Formula  System  Functional  Remark  Result
hydroxylated monoclinic HfO2(001), with 7.6 bridging OH per nm², after replacing 1.9 OH per nm² by Br  reaction OH(surface) + HBr(g) → Br(surface) + H2O(g), surface unit cell of 1.05 nm²  rev-vdW-DF2//r2SCAN+rVV10  not checked against measurements  integral reaction energy at this coverage, averaged from zero coverage -0.04 eV; interval-averaged reaction energy (coverage from 0.9/nm² to the current coverage) -0.03 eV
HfN (100) surface, bare before adsorption, with 1.2 × 10¹⁴ F atoms/cm² adsorbed  reaction F(g) → F(surface), surface unit cell of 0.81 nm²  r2SCAN+rVV10  not checked against measurements  integral reaction energy at this coverage, averaged from zero coverage -6.42 eV
ZrN (100) surface, bare before adsorption, with 1.2 × 10¹⁴ Br atoms/cm² adsorbed  reaction Br(g) → Br(surface), surface unit cell of 0.84 nm²  r2SCAN+rVV10  not checked against measurements  integral reaction energy at this coverage, averaged from zero coverage -4.40 eV
initially bare Ir(100), after adsorbing 3.4 S per nm²  reaction S(g) → S(surface), 1.18 nm² cell  RPBE//r2SCAN+rVV10  r2SCAN+rVV10 missed its lab check  integral reaction energy at this coverage, averaged from zero coverage -5.37 eV